- CaZr2Pt2 in I4/mmm: DFT-r2SCAN calculated band gap with SOC 0.00 eV
- Mg2UO2(PO4)2 in C2/m, #12: r2SCAN + SOC valence-band spin splitting 0.00 meV, valence-band linear Rashba/Dresselhaus spin-splitting coefficient 0.00 eV Å, magnitude of the conduction-band spin splitting 0.00 meV, CB spin-splitting coefficient α 0.00 eV Å
- SrGa2Te4 in Cccm, #66: r2SCAN+rVV10 magnitude of e²qQ/h at the Ga site 3.75 MHz, max. NQR freq. (Ga) 1.99 MHz
- Mg3InGa in P21/m: DFT-r2SCAN Fermi-level density of states 0.32 per eV per atom
- Rb2Co2O3 in Pnma, #62: r2SCAN+U average atomic basin volume of rubidium from Bader analysis 27.5 Å^3, average atomic basin volume of cobalt from Bader analysis 16.9 Å^3, average atomic basin volume of oxygen from Bader analysis 17.5 Å^3
- Mg14CrAl in P-6m2: DFT-r2SCAN Fermi-level density of states 0.38 per eV per atom
- CsCl-type CsAu: DFT-HSE06 calculated direct gap Eg^dir 1.82 eV, calculated band gap with SOC 1.14 eV, calculated lowest direct energy gap with spin–orbit effects 1.46 eV; vs observed: optical gap = 2.6 eV (CsCl type, 298 K)
- K2PtI2Br4 in I4/mmm, #139: r2SCAN + SOC r2SCAN+SOC band gap 0.65 eV